According to r²SCAN+U+rVV10, C16H6O10V2 (I4122) (remark: has imaginary modes; without LO-TO splitting) has a highest Γ-point phonon frequency of 3209 cm⁻¹.